1. orthorhombic yttrium molybdenum oxide (YMoO3) (No. 62), start: r²SCAN: spin-polarised G₀W₀@r2SCAN (with r2SCAN+U's spin-orbit coupling added) Eg (r²SCAN+G₀W₀+SOC) 2.42 eV, conduction band edge spin splitting (r2SCAN+G0W0 with SOC) 0.00 eV, energy of the lowest unoccupied d level above the conduction band minimum (G0W0 on r2SCAN, with SOC) 0.00 eV
2. monoclinic K2Ni2TeO6 (No. 12), start: r²SCAN: spin-polarised G₀W₀@r2SCAN (with r2SCAN+U's spin-orbit coupling added) Eg (r²SCAN+G₀W₀+SOC) 4.04 eV, conduction band edge spin splitting (r2SCAN+G0W0 with SOC) 0.00 eV, energy of the lowest unoccupied d level above the conduction band minimum (G0W0 on r2SCAN, with SOC) 1.35 eV